{"formula": "reaction Ir(C2H4)2(Cp)* + H* → Ir(C2H4)2* + CpH* on Si-terminated IrSi(011) (axes b < a < c)", "xc": "r2SCAN+rVV10//rev-vdW-DF2", "remark": "the same calculation in rev-vdW-DF2 missed its lab check; an adsorbed state has a lower form, perhaps behind a barrier; the path may rise further; only an estimate, as no saddle converged", "activation barrier from the separately adsorbed reactants [eV]": 1.30}
{"formula": "non-crystalline Ga2O3", "case": "O atom (bonded to 3 Ga; 3.71 Å from the defect) at interstitial H (charge -1; as a hydroxyl; nearest metals Ga at 2.5 Å, Ga at 2.5 Å, Ga at 2.6 Å, Ga at 2.7 Å and Ga at 2.7 Å)", "xc": "DFT-r2SCAN", "remark": "not checked against measurements; a learned potential made the glass; metals trap two of the electrons, and in HSE06 such forms are almost never as stable as charge +1; includes a lasting rearrangement of the glass; without the cell's charged background, about 0.2 eV higher per unit of positive charge; with the core hole its sign may differ", "initial-state O 1s binding-energy shift (relative to its element's mean in the defect-free film) [eV]": 0.53, "initial-state O 1s binding-energy shift (relative to the same atom without the defect) [eV]": 0.24}
{"formula": "an isolated pair of neutral Si and Zn atoms", "case": "lowest electronic state found, spin-unrestricted", "xc": "scalar-relativistic r2SCAN", "net number of unpaired spins (1.4 Å apart)": 2, "net number of unpaired spins (1.5 Å apart)": 2, "net number of unpaired spins (1.6 Å apart)": 2, "net number of unpaired spins (1.8 Å apart)": 2, "net number of unpaired spins (2 Å apart)": 2, "net number of unpaired spins (2.2 Å apart)": 2}
{"formula": "a-InGaZnO4 (low density, 5.53 g/cc)", "case": "Ga atom (bonded to 4 O; 3.80 Å from the defect) at an O vacancy holding two H (charge +2; as one H on metal and a hydroxyl; the missing O was bonded to 2 In and 2 Zn; nearest metals In at 1.9 Å, In at 2.1 Å, Zn at 2.4 Å, Zn at 3.1 Å and Ga at 3.6 Å)", "xc": "HSE06 on r2SCAN geometries", "remark": "such values missed their lab check; a learned potential made the glass", "quadrupole coupling C_Q of ⁷¹Ga [MHz]": 18.7}